Calculated properties

Task: estimate the B3LYP-D4/C-PCM result for the aqueous cleavage of the Si-N bond of SiF3-NHSi(NH2)3 (a cluster model of silicon nitride) by HF with H3O⁺ (3 further explicit waters, etchant at 1 mol/L, its parts already together, associative path) (remark: this method missed its lab check; ωB97M-V's Si-N barriers are far below those from measured etch rates).
Answer: ΔG at 25 °C from the lower to the upper of the two points defining the ωB97M-V barrier 38.9 kJ mol⁻¹

Q: What does B3LYP-D4/C-PCM give for acetic acid-induced Ti–O scission in Ti(OH)₃-OTi(OH)₃ (a cluster mimicking TiO₂) in aqueous medium (3 additional explicit water molecules, 1 M etchant, pathway in which the metal first binds the incoming group) (remark: this method missed its lab check; rough, as its top isn't a saddle; B3LYP-D4 and ωB97M-V disagree, so the saddle may be misplaced; the metal has fewer neighbors than in many solids, so may react far more easily than its film; the metal may hold too few waters; ωB97M-V's barriers on metals are below measured ones; forms with a further bridge, which can be much lower, were left out)?
A: The ΔG at 25 °C from the lower to the upper of the two points defining the ωB97M-V barrier is 11.1 kJ mol⁻¹.

Q: What does B3LYP-D4/C-PCM give for the aqueous cleavage of the Si-O bond of Si(CH3)(OH)2-OSiH3 (a cluster model of a low-k organosilicate) by acid hydrolysis with H3O⁺ (1 further explicit water, etchant at 1 mol/L, associative path) (remark: this method missed its lab check; with so few waters the barrier may be far off)?
A: The ΔG at 25 °C from the lower to the upper of the two points defining the ωB97M-V barrier is 89.6 kJ mol⁻¹.

Task: estimate the B3LYP-D4/C-PCM result for the aqueous cleavage of the Si-O bond of Si-OH at a corner of the cube Si8O12, whose other corners bear H (a cluster model of SiO2) by H3PO4 (1 M etchant, 3 more waters treated explicitly, associative channel) (remark: this method missed its lab check; a structure keeps a stray imaginary mode; the vibrations don't confirm a saddle).
Answer: ΔG at 25 °C from the lower to the upper of the two points defining the ωB97M-V barrier 70.0 kJ mol⁻¹